Sr2HgAsSb (Cmc21) was studied in HSE, where its atomic volume equals 31.3 Å^3/atom.
Within SevenNet-0 (machine-learned potential), Ir2BiO6 (P-31m) (remark: not the ground state) is found to have a B0 of 110 GPa.
The neutral H interstitial (H_i) in CsLaPbF6 (P3) (cell size N_atoms = 27) was studied in HSE (remark: doubtful: a hybrid seldom loses a moment, so this one has probably kept a false state from its start), where its calculated max. energy gap near EF equals 5.044 eV, its calculated electronic gap between occupied and empty levels equals 0.000 eV, its total spin magnetic moment of the cell equals 0.000 Bohr magnetons and its maximum spin magnetic moment on a single atom equals 0.000 Bohr magnetons.
a (100)-oriented SrCuCrAs2 surface (I-4m2) (8.0 Å thick film) was studied in r²SCAN, where its density of states within about 0.2 eV of the Fermi energy equals 0.333 states/eV per atom, its electron spin polarization in an energy window around EF equals 99.99 % and its maximum spin magnetic moment on a single atom equals 3.391 Bohr magnetons.
Within HSE, a (11-20)-oriented MoNiCu surface (P-6m2) (8.2 Å thick film) is found to have a work function φ of 4.69 eV.
A neutral vacant C site (Va_C) in Hf2CSn (R-3m) (cell size N_atoms = 28) was studied in GGA-PBEsol (remark: doubtful: the average over energy may be far from the value at the Fermi level itself, and can even change the other way), where its density of states within about 0.4 eV of the Fermi energy equals 0.473 states/eV per atom.
Within HISS, a (110)-oriented RuZn4 surface (I4/m) (13.2 Å thick film) is found to have a density of states within about 0.2 eV of the Fermi energy of 0.155 states/eV per atom.
Within GGA-PBEsol, Fr2RbLuF6 (Fm-3m) is found to have a Poisson's ratio from the Hill-averaged bulk and shear moduli of 0.324, a polycrystalline P-wave velocity of 2.804 km s⁻¹, a polycrystalline transverse sound velocity of 1.432 km s⁻¹ and a Debye temperature from elastic constants of 170.4 K.
Within GGA-PBEsol, Ga7P2As3Sb2 (R3m) is found to have a B0 of 65 GPa.
Within HSE, VMoIr10 (Imm2) is found to have a density of states within about 0.4 eV of the Fermi energy of 0.632 states/eV per atom.
An Al atom occupying a Ni lattice site (Al_Ni) in RhNiP (P4/nmm) (1 out of 8) was studied in r²SCAN, where its density of states within about 0.4 eV of the Fermi energy equals 0.319 states/eV per atom.
Within r2SCAN+rVV10, a neutral vacant Co site (Va_Co) (next to 10 Co and 2 Ge) in Co8Ge (I4/mmm) (cell size N_atoms = 27) is found to have a density of states within about 0.4 eV of the Fermi energy of 0.757 states/eV per atom, an electron spin polarization in an energy window around EF of -61.61 %, a total spin magnetic moment of the cell of 40.94 Bohr magnetons and a maximum spin magnetic moment on a single atom of 1.936 Bohr magnetons.
CuAg2Ni3O6 (C2/m) was studied in CHGNet 0.3.0 (machine-learned potential), where its ω_max(Γ) of the simulation cell equals 496.7 1/cm and its enthalpy of mixing ΔH_mix from the R-3m end members CuNiO2 and AgNiO2 equals 5.295 meV per atom.
Within HSE, HgZn2S3 (R3) is found to have a calculated max. energy gap near EF of 2.001 eV and a calculated electronic gap between occupied and empty levels of 2.001 eV.
Within r²SCAN, Al substituting for Si (site 2 of 3) in Ru7Ge2Si5 (P4/mmm) (10% Al) is found to have a density of states within about 0.4 eV of the Fermi energy of 0.157 states/eV per atom.
Within HSE, YMoW3Cu3O12 (R-3) is found to have an enthalpy of mixing ΔH_mix from the Im-3 end members YW4Cu3O12 and YMo4Cu3O12 of -96.61 meV per atom.
Within PET-OMat-S (machine-learned potential), PtPd5Cu6 (Cmmm) is found to have an atomic volume of 13.6 Å^3/atom.
Within r²SCAN, a (10-11)-oriented Fe3GaAl surface (R-3m) (16.7 Å thick film) is found to have a net spin moment of 1.34 Bohr magnetons per atom.
SnPO3F (P21/c) was studied in r²SCAN, where its calculated electronic band gap equals 3.75 eV.
A Co atom occupying a Zr lattice site (Co_Zr) in BaZrO3 (I4/mcm) (1 out of 6) was studied in GGA-PBEsol, where its total spin magnetic moment of the cell equals 1 Bohr magnetons and its maximum spin magnetic moment on a single atom equals 0.724 Bohr magnetons.
Hf2Ta2C3 (R3m) was studied in GGA-PBEsol (remark: without LO-TO splitting), where its highest Γ-point phonon frequency equals 686 1/cm.
Within r²SCAN, a Ni atom occupying a Pt lattice site (Ni_Pt) (site 2 of 3) in Ti4CoPt3Si4 (Pm) (1 out of 6) is found to have a lattice constant a of 6.266 angstrom, a cell length b of 3.733 angstrom, a c of 7.199 angstrom, an avg. dopant–NN distance (4 neighbors) of 2.284 angstrom and a relative change in volume per atom of -1.611 %.
A Te atom occupying a Se lattice site (Te_Se) (4-fold site) in La2Se3 (P21/m) (1 out of 24) was studied in r²SCAN, where its substitution energy equals 0.96 eV.
Within r²SCAN, a (010)-oriented ScVO4 surface (P2/c) (15.6 Å thick film) is found to have an ionization energy of 7.90 eV.